Computed values

When the forward reaction of the aqueous equilibrium H2O2 + [Si(OH)3(SiH2BH3)]⁻ ⇌ H2O + [Si(OH)3(OSiH2BH3)]⁻ (purely implicit solvation in pure water, undissociated molecules at 1 M) is calculated with r2SCAN-D4/SMD//B3LYP-D4 (remark: checked against only a few measurements), the free-energy change ΔG from reactants to products at 25 °C is -536.4 kJ mol⁻¹.
We ran LC-ωPBE-D3(BJ)/SMD//B3LYP-D4 on the reaction in water with reactants H3PO4 and Si(OH)(OSiH3)3 and products Si(OH)(OSiH3)2(OP(O)(OH)2) and SiH3(OH) (purely implicit solvation in pure water, undissociated molecules at 1 M) (remark: checked against only a few measurements) and found that its free-energy change ΔG from reactants to products at 25 °C is 6.5 kJ mol⁻¹.
We ran LC-ωPBE-D3(BJ)/SMD//B3LYP-D4 on the aqueous reaction H2O2 + Hf(OH)3(NHHf(OH)3) → Hf(OH)3(OOH) + Hf(OH)3(NH2) (undissociated molecules at 1 mol/L in pure water, no explicit solvent) (remark: checked against only a few measurements) and found that its free-energy change ΔG from reactants to products at 25 °C is -56.1 kJ mol⁻¹.
We ran PBE0-D3(BJ)/SMD//B3LYP-D4 on the aqueous reaction H10N6Si4 (SMILES N1[SiH]2N[SiH]3N[SiH]1N[SiH](N2)N3) + H3PO4 → H13N6O4PSi4 (SMILES N[SiH]1N[SiH]2N[SiH](N1)N[SiH](OP(=O)(O)O)N2) (purely implicit solvation in pure water, undissociated molecules at 1 M) (remark: checked against only a few measurements) and found that its free-energy change ΔG from reactants to products at 25 °C is -140.5 kJ mol⁻¹.
When the solution-phase reaction H2O + SiH2(SiH3)2 → SiH(OH)(SiH3)2 + H2 (solvent: water) (purely implicit solvation in pure water, undissociated molecules at 1 M) is calculated with ωB97M-V/C-PCM//B3LYP-D4 (remark: checked against only a few measurements), the free-energy change ΔG from reactants to products at 25 °C is -48.6 kJ mol⁻¹.
When the solution-phase reaction CH3C(O)OOH + Si(OH)(SiH3)2(SnH3) → CH3COOH + Si(OH)(SiH3)(SnH3)(OSiH3) (solvent: water) (purely implicit solvation in pure water, undissociated molecules at 1 M) is calculated with ωB97M-V/C-PCM//B3LYP-D4 (remark: checked against only a few measurements), the free-energy change ΔG from reactants to products at 25 °C is -518.7 kJ mol⁻¹.
When the aqueous reaction H2O + SiF2(OH)(SiH3) → SiF2(OH)2 + SiH4 (undissociated molecules at 1 mol/L in pure water, no explicit solvent) is calculated with LC-ωPBE-D3(BJ)/SMD//B3LYP-D4 (remark: checked against only a few measurements), the free-energy change ΔG from reactants to products at 25 °C is -110.8 kJ mol⁻¹.
We ran DLPNO-CCSD(T)/CBS//B3LYP-D4 plus ωB97M-V/SMD solvation on the aqueous reaction H2O2 + Nb(O)(OH)2(ONb(O)(OH)2) → Nb(O)(OH)3 + Nb(O)(OH)2(OOH) (undissociated molecules at 1 mol/L in pure water, no explicit solvent) (remark: checked against only a few measurements) and found that its free-energy change ΔG from reactants to products at 25 °C is 25.0 kJ mol⁻¹.
We ran PBE0-D3(BJ)/SMD//B3LYP-D4 on the solution-phase reaction H2O2 + Te(GeH3)(GeH2OH) → H2O + Te(GeH3)(OGeH2OH) (solvent: water) (purely implicit solvation in pure water, undissociated molecules at 1 M) (remark: checked against only a few measurements) and found that its free-energy change ΔG from reactants to products at 25 °C is -218.4 kJ mol⁻¹.
When the solution-phase reaction CH3C(O)OOH + Si(OH)3(AsH2) → CH3COOH + Si(OH)3(OAsH2) (solvent: water) (purely implicit solvation in pure water, undissociated molecules at 1 M) is calculated with ωB97M-V/SMD//B3LYP-D4 (remark: checked against only a few measurements), the free-energy change ΔG from reactants to products at 25 °C is -401.5 kJ mol⁻¹ and the electronic reaction energy ΔE is -407.9 kJ mol⁻¹.
We ran r2SCAN-D4/SMD//B3LYP-D4 on the solution-phase reaction SiF2(NH2)(NHSiH3) + H2O → SiH3(NH2) + SiF2(OH)(NH2) (solvent: water) (purely implicit solvation in pure water, undissociated molecules at 1 M) (remark: checked against only a few measurements) and found that its free-energy change ΔG from reactants to products at 25 °C is -35.5 kJ mol⁻¹.
We ran LC-ωPBE-D3(BJ)/SMD//B3LYP-D4 on the solution-phase reaction HF + GeHF(GeH3)2 → GeHF2(GeH3) + GeH4 (solvent: water) (purely implicit solvation in pure water, undissociated molecules at 1 M) (remark: checked against only a few measurements; the continuum hydrates HF too weakly) and found that its free-energy change ΔG from reactants to products at 25 °C is -37.6 kJ mol⁻¹.
We ran r2SCAN-D4/SMD//B3LYP-D4 on the transformation of Si(OH)3(OSi(OH)3) into SiCl(OH)3 and Si(OH)4 by reaction with HCl under aqueous conditions (purely implicit solvation in pure water, undissociated molecules at 1 M) (remark: checked against only a few measurements) and found that its free-energy change ΔG from reactants to products at 25 °C is 8.6 kJ mol⁻¹.
We ran ωB97M-V/SMD//B3LYP-D4 on the reaction in water with reactants Si(OH)(CH3)2(OSiH3) and H3PO4 and products Si(OH)(CH3)2(OP(O)(OH)2) and SiH3(OH) (purely implicit solvation in pure water, undissociated molecules at 1 M) (remark: checked against only a few measurements) and found that its free-energy change ΔG from reactants to products at 25 °C is 4.8 kJ mol⁻¹ and its electronic reaction energy ΔE is -1.6 kJ mol⁻¹.
When the aqueous reaction Si(NH2)(OSiH3)3 + H3PO4 → Si(NH2)(OSiH3)2(OP(O)(OH)2) + SiH3(OH) (undissociated molecules at 1 mol/L in pure water, no explicit solvent) is calculated with ωB97M-V/C-PCM//B3LYP-D4 (remark: checked against only a few measurements), the free-energy change ΔG from reactants to products at 25 °C is 8.7 kJ mol⁻¹.
When the solution-phase reaction Si(CH3)(OSiH3)3 + HCl → SiCl(CH3)(OSiH3)2 + SiH3(OH) (solvent: water) (purely implicit solvation in pure water, undissociated molecules at 1 M) is calculated with r2SCAN-D4/SMD//B3LYP-D4 (remark: checked against only a few measurements), the free-energy change ΔG from reactants to products at 25 °C is 8.6 kJ mol⁻¹.
We ran PBE0-D3(BJ)/SMD//B3LYP-D4 on the reaction HBr + Ga(OH)2(OGa(OH)2(H2O))(H2O) → GaBr(OH)2(H2O) + Ga(OH)3(H2O) in water (purely implicit solvation in pure water, undissociated molecules at 1 M) (remark: checked against only a few measurements) and found that its free-energy change ΔG from reactants to products at 25 °C is -34.6 kJ mol⁻¹.
We ran DLPNO-CCSD(T)/CBS//B3LYP-D4 plus ωB97M-V/SMD solvation on the transformation of SiF3(CH(SiH3)2) into SiF4 and SiH3(CH2SiH3) by reaction with HF under aqueous conditions (purely implicit solvation in pure water, undissociated molecules at 1 M) (remark: checked against only a few measurements; the continuum hydrates HF too weakly) and found that its free-energy change ΔG from reactants to products at 25 °C is -99.7 kJ mol⁻¹.
We ran r2SCAN-D4/SMD//B3LYP-D4 on the solution-phase reaction H2O2 + SiH2(GeH3)2 → H2O + SiH(OH)(GeH3)2 (solvent: water) (purely implicit solvation in pure water, undissociated molecules at 1 M) (remark: checked against only a few measurements) and found that its free-energy change ΔG from reactants to products at 25 °C is -398.2 kJ mol⁻¹.
We ran PBE0-D3(BJ)/SMD//B3LYP-D4 on the solution-phase reaction CH3C(O)OOH + SiH2(CH3)(SiH2OH) → CH3COOH + SiH2(CH3)(OSiH2OH) (solvent: water) (purely implicit solvation in pure water, undissociated molecules at 1 M) (remark: checked against only a few measurements) and found that its free-energy change ΔG from reactants to products at 25 °C is -523.7 kJ mol⁻¹.
When the aqueous reaction H14F2Si10 (SMILES F[Si]1(F)[SiH]2[SiH2][SiH]3[SiH2][SiH]([SiH2]2)[SiH2][SiH]1[SiH2]3) + H2O → H16F2OSi10 (SMILES O[Si](F)(F)[SiH]1[SiH2][SiH]2[SiH2][SiH2][SiH2][SiH]([SiH2]2)[SiH2]1) (purely implicit solvation in pure water, undissociated molecules at 1 M) is calculated with ωB97M-V/C-PCM//B3LYP-D4 (remark: checked against only a few measurements), the free-energy change ΔG from reactants to products at 25 °C is -85.5 kJ mol⁻¹.
We ran r2SCAN-D4/SMD//B3LYP-D4 on the reaction HF + Y(OH)2(OYCl2(H2O))(H2O) → YFCl2(H2O) + Y(OH)3(H2O) in water (purely implicit solvation in pure water, undissociated molecules at 1 M) (remark: checked against only a few measurements; the continuum hydrates HF too weakly) and found that its free-energy change ΔG from reactants to products at 25 °C is -23.4 kJ mol⁻¹.
We ran LC-ωPBE-D3(BJ)/SMD//B3LYP-D4 on the solution-phase reaction H2O + Si(OH)3(SnH3) → Si(OH)4 + SnH4 (solvent: water) (purely implicit solvation in pure water, undissociated molecules at 1 M) (remark: checked against only a few measurements) and found that its free-energy change ΔG from reactants to products at 25 °C is -100.3 kJ mol⁻¹.
When the solution-phase reaction H2O + GaCl2(SbH2)(H2O) → GaCl2(OH)(H2O) + SbH3 (solvent: water) (purely implicit solvation in pure water, undissociated molecules at 1 M) is calculated with ωB97M-V/C-PCM//B3LYP-D4 (remark: checked against only a few measurements), the free-energy change ΔG from reactants to products at 25 °C is 7.5 kJ mol⁻¹.